{"compound": "trigonal HfGeTi₂O₈", "space_group": "P3", "method": "PBEsol0", "remark": "doubtful: it includes the strain energy of another functional's geometry", "ΔH_mix relative to GeTiO₄ (P321) and HfTiO₄ (P321) [meV atom⁻¹]": -24.16}